HISS gives ZrFe5 [F-43m] (pressure: 5 GPa) a net magnetic moment of 2.0 μB per atom.
PBEsol predicts that Bi2In2S5O [P1] has a lowest optical phonon at the zone centre (negative if imaginary) of 43.99 cm⁻¹, a mean electronic relative permittivity of 10.56 and a long-wavelength refractive index (mean over directions) of 3.250.
r²SCAN gives B2CO [I-42d] (pressure: 2.5 GPa) (remark: without LO-TO splitting) a highest zone-center phonon frequency of 1235 cm⁻¹.
LDA predicts that CsLiAu2F8 [Imm2] (remark: doubtful: it includes the strain energy of another functional's geometry) has a formation energy of -1.8 eV per atom.
PBEsol gives Nb2PtAl3 [Cmmm] an elastic Debye temperature of 415.3 K.
PET-OMat-S (machine-learned potential) predicts that SrCeHg2 [P4/mmm] (remark: doubtful: the cell and its end members may not have kept one structure) has an energy of mixing from CeHg and SrHg in the Pm-3m structure of 24 meV/atom.
PBEsol gives TaNi [P4/nmm] an elastic constant C13 of 181.0 GPa, an elastic constant C33 of 342.5 GPa, an elastic constant C44 of 110.5 GPa, a Poisson's ratio (Hill average) of 0.332, a longitudinal speed of sound in a polycrystal of 4.950 km/s and a transverse speed of sound in a polycrystal of 2.480 km/s.
PBEsol predicts that TiGeO4 [I-4m2] has a lowest optical phonon at the zone centre (negative if imaginary) of 187.9 cm⁻¹.
r²SCAN gives Zr2MoAu [P4/mmm] a resistivity from phonons at 300 K (in the basal plane) of 31.65 μΩ cm, a resistivity from phonons at 300 K (along c) of 22.61 μΩ cm, an electron-phonon coupling constant λ of 0.601 and an electrons' mean free path at 300 K of 4.678 nm.
r²SCAN gives In5PSb4 [R3m] (remark: without LO-TO splitting) a highest zone-center phonon frequency of 297 cm⁻¹.
vdW-DF3-opt2 predicts that PtSnO [P3m1] has a density of states within about 0.2 eV of the Fermi level of 0.356 states/eV per atom and a mean Fermi velocity of 3.478 10⁵ m/s.
HSE06 gives SrEuIr4Ge4 [Cmmm] a net magnetic moment of 0.7 μB per atom.
rSCAN predicts that Cd4S2SeTe [I-4] has a mean electron effective mass of 0.11 electron masses.
PBEsol predicts that ZnMoS4 [P2/c] has a mean distance from the S site to its first shell of neighbours of 2.363 Å.
LDA gives MoS3 [Imma] a density of states within about 0.2 eV of the Fermi level of 0.714 states/eV per atom.
SevenNet-l3i5 (machine-learned potential) gives WMoIrCu [Pmmm] a shear modulus (Hill average) of 72.16 GPa, a Young's modulus (Hill average) of 199.9 GPa, a Poisson's ratio (Hill average) of 0.385, a longitudinal speed of sound in a polycrystal of 5.067 km/s, a transverse speed of sound in a polycrystal of 2.190 km/s and an elastic Debye temperature of 300.1 K.
r2SCANh predicts that 2H-CuAlO2 [P63/mmc] has a calculated smallest direct gap of 3.691 eV.
LDA gives MgCo2P2 [I4/mmm] a density of states within about 0.2 eV of the Fermi level of 0.482 states/eV per atom.
rVV10 predicts that LiMn3S4F2 [P-3m1] (+1% uniaxial strain along [11-20]) has a lowest optical phonon at the zone centre (negative if imaginary) of 29.21 cm⁻¹.
PET-MAD-S 1.6 (machine-learned potential) predicts that tantalum(V) oxide (Ta2O5) [Pmmn] (+2% strain applied along the [001] axis) has an energy relative to the unstrained cell of 5.148 meV/atom and a uniaxial stress, positive in tension of 5.491 GPa.
SevenNet-0 (machine-learned potential) gives RbKZn2P2 [P-3m1] a volume of 26 Å³ per atom.
PBEsol predicts that BeAu2GeO4 [I-4] has a volume of 12 Å³ per atom.
SevenNet-0 (machine-learned potential) predicts that Hf2PtNi [Amm2] has a volume of 18 Å³ per atom.
r²SCAN predicts that VWCo2Sb2 [P-4m2] has a lattice constant a of 4.154 Å, a lattice constant c of 5.846 Å, a density of 9.815 g/cm³ and a mean distance to the nearest neighbour of 2.516 Å.
WC predicts that Cs3Cl2I [P-3m1] has a calculated band gap of 4.0 eV.
r2SCAN+SOC gives BaAg2Sn [R-3m] a volume of 29 Å³ per atom.
HSE06 gives Ca3Cd [Pm-3m] a volume of 35 Å³ per atom.
HISS predicts that Ba2GaNbO6 [Fm-3m] ((111) biaxial strain, ε = -1.5%) has a calculated smallest direct gap of 5.575 eV.
r²SCAN gives CsCaSb [P4/nmm] a volume of 44 Å³ per atom.
r²SCAN gives SnSi2Ge2 [Cm] (remark: without LO-TO splitting) a highest zone-center phonon frequency of 401 cm⁻¹.
vdW-DF-cx predicts that SrMg2F6 [P-31m] (remark: doubtful) has a hole mass (harmonic mean over directions) of 5.629 m_e.
LDA gives Cs3NaMoWO8 [P3m1] (remark: doubtful: it includes the strain energy of another functional's geometry) a formation energy of -2.4 eV per atom.